First-principles data

We ran r2SCAN meta-GGA on an O atom (bonded to 2 In and 2 Zn; 3.45 Å from the defect) at an O vacancy with one H 2.5 Å away (charge -1; as H on metal; the missing O was bonded to 1 In and 3 Zn; the metals nearest to the vacant site are Zn at 1.5 Å, Zn at 1.7 Å, In at 2.1 Å, Zn at 2.1 Å and Zn at 3.1 Å) in indium zinc oxide (amorphous, 1 In per 3 Zn) (remark: such values missed their lab check; a learned potential made the glass; it may ionize in a larger cell; metals trap two of the electrons, and in HSE06 such forms are almost never as stable as charge +1) and found that its NQCC C_Q for ¹⁷O is 1.56 MHz and its quadrupolar asymmetry is 0.61.
We ran PBE0-D3(BJ)/SMD//B3LYP-D4 on acid hydrolysis of the Si–C bond in the low-k organosilicate cluster model Si(OH)₃-CH₃ by aqueous H₃O⁺ (1 further explicit water, etchant at 1 mol/L, dissociative path) (remark: this method missed its lab check; with so few waters the barrier may be far off) and found that its effective activation Gibbs energy at 25 °C (maximum rise above the lowest preceding minimum, reactants included) is 154.0 kJ mol⁻¹ and its log10 of the pseudo-first-order Eyring rate constant per bond in s⁻¹ at 25 °C and 1 mol/L etchant is -14.2.
We ran HSE06 hybrid DFT on a Pd atom occupying a Ti lattice site in rutile titanium(IV) oxide (No. 136) (charge +2, spin 1, about Cs symmetry, nucleus: O with 3 Ti at 1.91 to 2.10 Å, 2.7 Å from the atom with the most spin) (remark: a lower, rearranged state exists) and found that its smallest-magnitude principal value of the ¹⁷O hyperfine tensor is -0.42 MHz, its intermediate-magnitude principal value of the ¹⁷O hyperfine tensor is -8.86 MHz, its principal component of A(¹⁷O) with the largest absolute value is -10.4 MHz and its core correction A_1c to the ¹⁷O Fermi-contact hyperfine coupling is 4.94 MHz.
When the CH₃CH₂I adsorbate on the Ir(111) slab with a pre-existing adlayer of 1.9 Cp rings/nm² (A = 1.61 nm²) is calculated with optB88-vdW//rev-vdW-DF2 (remark: the same calculation in rev-vdW-DF2 missed its lab check on clean surfaces; the layer has a lower arrangement that the search missed), the E_ads (negative if bound) is -0.99 eV.